optB88-vdW//rev-vdW-DF2 gives adsorbed SiH2Cl2 → adsorbed SiHCl2 + adsorbed H on Ni/Si-terminated NiSi(111) bearing 1.3 iPr-amd ligands per nm² (1.54 nm² cell, iPr-amd: N,N'-diisopropylacetamidinate) (remark: not checked against measurements) a reaction energy at infinite separation of the adsorbed species of -1.02 eV.
DFT-r2SCAN predicts that an N dangling bond (backed by two Si) with added H near the interface of SiO2 on Si3N4 (model 2) (1.6 Å into the amorphous Si3N4 from interface 2) (remark: one site in one model; this method missed its lab check) has a nitrogen-hydrogen bond length, charge state 0 of 1.014 angstrom, a ν̃_harm(N-H), charge state 0 of 3532 cm^-1, an anharmonic nitrogen-hydrogen stretching wavenumber, charge 0 of 3389 cm^-1, a harmonic N-D bond-stretching wavenumber, charge state q = 0 of 2581 cm^-1 and an anharmonic N–D stretching-mode wavenumber (q = 0) of 2504 cm^-1.
PBEsol on HSE06 geometries predicts that the complex formed by a tungsten-for-indium substitution and a vacant indium site (WIn–VIn) in InGaZnO4 in P2/m (Ga and Zn ordered in rows, charge +1, spin 1/2, on the In site with 6 O at a mean 2.19 Å and the In site with 6 O at a mean 2.19 Å, about C1 symmetry, nucleus: In with 6 O at 2.07 to 2.47 Å, 4.05 Å from the atom with the most spin) (remark: the isotropic part lacks core polarization) has a ¹¹⁵In isotropic hyperfine constant of -13.3 MHz and an axial component of the ¹¹⁵In hyperfine tensor, (A∥ − a_iso)/2 of 0.04 MHz.
HSE06-D3(BJ)//r2SCAN+rVV10 gives the etch step (*Ge)(*GeH)2GeH + Br(g) → (*Ge)(*GeH)2Ge• + HBr(g) (Br• taking H) on Ge(110) surface with each topmost Ge atom bonded to one H atom (1.36 nm² supercell) (remark: this method missed its lab check on barriers; a barrierless path may exist; a higher saddle may lie on the way; a lower path may exist; its electronic state is in doubt; other bonds change too; semilocal DFT tends to lower or remove radicals' barriers; the etchant has already bound at the start; the saddle covers only a later part of the step; the saddle may be that of another motion; without the halogen atom's spin-orbit coupling) a TS energy relative to isolated reactants of -0.47 eV.
HSE06 + transition-state theory with a kT/h prefactor gives a Si dangling bond (backed by three Si, a centre of the Pb family) near the interface of SiO2 on a Si(001) substrate (model #2) (1.2 Å into the Si from interface 2, total charge 0, reaction: Si-H + NH3 → Si-NH2 + H2) (remark: one path at one site in one model; the bonds that change differ from those named; not checked against measurements) a log10 of the ZPE-corrected forward rate constant in s⁻¹ at 125 °C of -9.3 and a log10 of the ZPE-corrected forward rate constant in s⁻¹ at 400 °C of 0.0.
rev-vdW-DF2 predicts that the reaction 15 NiSi2(s) + Ni(EtCp)2(g) → 16 NiSi(s) + 14 SiC(s) + 9 H2(g) (remark: this method missed its lab check, putting depositions too far uphill) has an electronic energy change of the reaction, ΔE of -9.61 eV, a reaction free energy ΔG(T = 200 °C, pi = 1 bar for each gas) of -14.82 eV, a reaction free energy ΔG(T = 300 °C, pi = 1 bar for each gas) of -15.48 eV and a reaction free energy ΔG(T = 400 °C, pi = 1 bar for each gas) of -16.17 eV.
DFT-r2SCAN gives an interstitial manganese atom (Mn_i) in Pb2ZrTiO6 in R3m (remark: this charge state isn't settled) a minimum Mn–O interatomic distance in charge state +7 of 1.85 angstrom, a minimum Mn–O interatomic distance in charge state +4 of 1.85 angstrom, a minimum Mn–O interatomic distance in charge state +3 of 1.88 angstrom, a minimum Mn–O interatomic distance in charge state +2 of 1.90 angstrom, a minimum Mn–O interatomic distance in charge state +1 of 1.94 angstrom and a minimum Mn–O interatomic distance in charge state 0 of 1.96 angstrom.
RPBE//rev-vdW-DF2 predicts that fluorine loss from adsorbed SiF3CH3 (SiF3CH3* → SiF2CH3* + F*) on the Si/Ti-terminated C54-TiSi2(131) slab with bulk axes a < b < c (remark: not checked against measurements) has a reaction energy at infinite separation of the adsorbed species of -0.78 eV.